Simulation summary

α-cristobalite SiO2(101) with 4.9 single silanols per nm², etch step (*CH2)2(*O)SiF + HF(g) + NH3(g) → (*CH2)2SiF2 + *OH + NH3(g) (HF breaking the Si-O back bond, with NH3 as the proton's relay; CH2 in place of two of the site's O neighbours), 1.63 nm² cell
functional: RPBE//r²SCAN+rVV10
remark: not checked against measurements
co-adsorption energy of both molecules before reaction (negative if bound): -1.01 eV
reaction energy (from the separated reactants to the separated products): 0.25 eV
reaction energy (from the separated reactants to the separated products, at the best site found): 0.22 eV
reaction energy (from the separated reactants to the adsorbed products, before desorption): 0.40 eV